formula & symmetry & case & method & calculated smallest direct gap [eV] \\
\hline
CdInGaO₄ & Imma & - & HSE06@PBE & 2.421 \\
FeGa₃ & P4₂/mnm & +3% biaxial strain in the (001) plane & GGA-PBE & 0.688 \\